{"compound": "Sc₂C₂N₄O", "space_group": "C2/c, no. 15", "method": "r²SCAN0", "theoretical E_g (direct) [eV]": 5.327}